Calculated properties

Calculations on a 2D sheet of TiHf₃Se₈ with HISS yield a calculated smallest direct gap of 1.264 eV.
Calculations on α-CF4 (C2/c) (at 8 GPa) with HSE06+D3 yield a calculated smallest direct gap of 13.06 eV.
With mBJ, we obtain for NbTlBa₂O₆ (R-3) a calculated smallest direct gap of 3.406 eV.
With r2SCAN, we obtain for Mg₅ZnSe₄Te₂ (P3m1) a calculated smallest direct gap of 1.349 eV.
With EV93, we obtain for TaHfScO₆ (P-31c) (-1.5% biaxial strain in the (0001) plane) a calculated smallest direct gap of 4.085 eV.
Calculations on Be₅Cd₃S₄Se₄ (P3m1) (at 12 GPa) with r2SCAN+D4 yield a calculated smallest direct gap of 0.888 eV.
Calculations on C₈H₁₀N₂ (P2₁/c) (at 4 GPa) with GW (G₀W₀@PBEsol) yield a calculated smallest direct gap of 8.596 eV.
Calculations on Sn₂Be₂P₃Sb (C2) (on the lattice of Be2Sn2P3As) with r2SCAN+SOC yield a calculated smallest direct gap of 0.641 eV.
With PBEsol, we obtain for CdBe₄Te₅ (P3m1) a calculated smallest direct gap of 1.220 eV.
With PBEsol, we obtain for WTeO₆ (Cmmm) (+1.6% biaxial strain in the (100) plane) a calculated smallest direct gap of 0.878 eV.
With M08-HX, we obtain for NbSr₂N₃ (C2/c) (-1% biaxial strain in the (001) plane) a calculated smallest direct gap of 5.737 eV.
Experiment gives unstrained HgSe (F-43m) a band gap of 0.0 eV (zero-gap material). Experiment gives unstrained HgSe (zinc blende, F-43m) a hole mass of 0.78 m_e. Calculations on cinnabar-type HgSe (P3₂21) (+1.2% shear strain between [11-20] and [1-100]) with HSE06+D3(BJ) yield a calculated smallest direct gap of 1.510 eV, a hole mass (harmonic mean over directions) of 1.115 m_e and a median energy of the optical transitions of 4.245 eV.